Simulation summary

Task: estimate the r²SCAN+rVV10 result for MoW2Te4Se2 (space group P3m1).
Answer: electron effective mass 0.46 m_e

Q: What does r2SCAN give for Cs2(OH)F (space group P21/m)?
A: The electron effective mass is 0.43 m_e.

Task: estimate the r²SCAN+rVV10 result for MnRb2SiS4 (space group Fddd).
Answer: electron effective mass 9.40 m_e

Q: What does r²SCAN+rVV10 give for HoNa3Cl6 (space group P21/c)?
A: The electron effective mass is 6.60 m_e.